DFT results

| Compound | Symmetry | Case | Functional | Remark | Specific surface energy [J/m^2] | experimental value |
|---|---|---|---|---|---|---|
| InBP₂ | #160 | (112̄0) surface, thickness t = 5.4 Å | optB88-vdW | doubtful: it includes the strain energy of another functional's geometry | 0.28 | - |
| cadmium sulfide | #194 | (101̄0) surface, thickness t = 9.9 Å | DFT (LDA) | - | 0.68 | - |
| CuZn | #166 | (112̄0) surface, thickness t = 6.6 Å | MACE-MPA-0 (machine-learned potential) | - | 1.13 | - |
| rutile vanadium dioxide | - | (001) surface, thickness t = 4.2 Å | MACE-MPA-0 (machine-learned potential) | - | 1.39 | - |
| Sn2CGe | Pmn21 | (100) surface, 5.8 Å film | DFT-r2SCAN | - | 0.99 | - |
| TaW₂N₃ | #190 | (101̄0) surface, thickness t = 4.3 Å | SevenNet-0 (machine-learned potential) | - | 1.65 | - |
| WMo | Pmmm | (001) surface, 6.7 Å film | PW91 | doubtful: it includes the strain energy of another functional's geometry | 3.05 | - |
| Pt3Se4Te2 | C2/m | (010) surface, 7.7 Å film | PET-OMAD-S (machine-learned potential) | - | 0.98 | - |
| WTiO4 | I-4m2 | (100) surface, 3.9 Å film | WC | - | 1.00 | - |
| Ga2Al3P2As3 | Imm2 | (100) surface, 4.0 Å film | DFT-PBE | - | 0.57 | - |
| BAl₂As₂Sb | #44 | (100) surface, thickness t = 5.8 Å | MACE-MPA-0 (machine-learned potential) | - | 0.54 | - |
| NaCl-type sodium iodide | - | (110) surface, thickness t = 9.1 Å | DFT-PBE | doubtful: it includes the strain energy of another functional's geometry | 0.18 | - |
| FeB-type titanium monosilicide | #62 | (100) surface, thickness t = 9.8 Å | DFT-PBEsol | doubtful: it includes the strain energy of another functional's geometry | 2.55 | - |
| alpha-gallium fluoride | - | (101̄0) surface, thickness t = 7.2 Å | DFT-PBE | doubtful: it includes the strain energy of another functional's geometry | 0.61 | - |
| Zr2Ga | I4/mcm | (100) surface, 6.6 Å film | DFT-PBEsol | - | 2.22 | - |
| MoGeSi | #107 | (110) surface, thickness t = 11.6 Å | DFT-PBEsol | doubtful: it includes the strain energy of another functional's geometry | 2.18 | - |
| cobalt mononitride | #216 | (110) surface, thickness t = 9.0 Å | vdW-DF-cx | doubtful: it includes the strain energy of another functional's geometry | 1.64 | - |
| tetragonal zirconia | - | (100) surface, thickness t = 7.2 Å | BLYP | doubtful: it includes the strain energy of another functional's geometry | 0.74 | ZrO2 (tetragonal, P42/nmc): mean surface energy = 0.9 J/m² (nanostructure, surface enthalpy, nanocrystalline samples, area from XRD crystallite size, oxide melt solution calorimetry) |
| δ-tungsten mononitride | - | (112̄0) surface, thickness t = 8.5 Å | DFT-PBEsol | - | 2.02 | - |
| PbZnPF | #129 | (100) surface, thickness t = 7.9 Å | DFT-PBEsol | - | 0.51 | - |
| Si₃C₂Ge | #119 | (100) surface, thickness t = 6.5 Å | DFT (LDA) | doubtful: it includes the strain energy of another functional's geometry | 1.57 | - |
| Al₂AsSb | #160 | (112̄0) surface, thickness t = 6.3 Å | LAK | doubtful: it includes the strain energy of another functional's geometry | 0.74 | - |
| zircon-type ZrSiO₄ | - | (110) surface, thickness t = 7.0 Å | rigid-ion Morse (force field) | - | 2.28 | - |
| lithium zirconium nitride | #164 | (101̄1) surface, thickness t = 5.0 Å | PET-OMAD-S (machine-learned potential) | - | 1.37 | - |